r²SCAN+rVV10 run on OH-terminated α-cristobalite SiO2(101) with 4.9 single Si-OH groups per nm², band of the Si-O stretch of OH bonded to Si (mixed with the motion of the slab's own bonds; bend of OH bonded to Si; the higher in wavenumber of 2 such; 2 modes per cell) at the reacting site before the step O-MoCl4* + BEt3 → O-MoEtCl3* + BEt2Cl (earlier: MoCl5 binds at O-H and loses Cl as HCl), cell area 1.6 nm² (remark: such values missed their lab check in r2SCAN+rVV10) finished: intensity-weighted ⟨ν̃_harm⟩ = 969 cm^-1, ν̃_harm with H replaced by ²H = 960 cm^-1